Calculated properties

## ZrTaAlC (Imm2)
r²SCAN+D3(BJ)-ATM+SOC results
remark: doubtful: it includes the strain energy of another functional's geometry
energy of mixing ΔE_mix (reference states: Ta2AlC and Zr2AlC, both in space group P63/mmc): -7.092 meV atom⁻¹